Simulation summary

At the PET-OMat-S (machine-learned potential) level, Sn2VTe4 (P-1) shows a G_VRH of 15.48 GPa, an aggregate Young's modulus Y (VRH) of 41.17 GPa, a highest Γ-point phonon frequency of the simulation cell of 194.0 cm-1, a Hill-averaged Poisson ratio of 0.330, a longitudinal wave speed cL in a polycrystal of 3.111 km/s and an isotropic aggregate VS of 1.568 km/s.